{"formula": "AgAlTe2", "sg": "I-42d", "case": "neutral Ag vacancy", "xc": "r2SCAN+rVV10", "change in total supercell magnetisation on introducing a vacancy [μB]": 0.00}
{"formula": "(02-21) Ca2RhZn3 surface", "sg": "No. 166", "xc": "DFT (r2SCAN)", "electron work function [eV]": 3.0}
{"formula": "barium tungstate-II", "xc": "r2SCAN+rVV10", "cell volume per atom [Å^3/atom]": 14}
{"formula": "InGa2N3", "sg": "No. 36", "xc": "DFT (r2SCAN)", "ρ_calc [g/cm3]": 6.50, "energy above the lowest-energy combination of other phases [meV/atom]": 12, "cohesive energy per atom [eV atom⁻¹]": 4.20}
{"formula": "ordered Hg0.25Zn0.75Te", "sg": "No. 121", "xc": "r2SCAN+rVV10", "formation enthalpy [eV atom⁻¹]": -0.4}
{"formula": "anatase-type zirconium dioxide", "xc": "DFT (r2SCAN)", "shear elastic modulus [GPa]": 40, "elastic modulus [GPa]": 111, "observed": "ZrO2 (baddeleyite, P21/c): shear modulus = 97 GPa; ZrO2 (phase not stated): Young's modulus = 210 GPa (ceramic, sintered)"}
{"formula": "Y2Zn15Al2", "sg": "No. 166", "xc": "DFT (r2SCAN)", "ρ_calc [g/cm3]": 6.79, "energy above the lowest-energy combination of other phases [meV/atom]": 2, "cohesive energy per atom [eV atom⁻¹]": 2.25, "DOS at E_F [per eV per atom]": 0.17}
{"formula": "Lu2CdO4", "sg": "No. 227", "xc": "DFT (r2SCAN)", "calculated energy band gap [eV]": 2.5}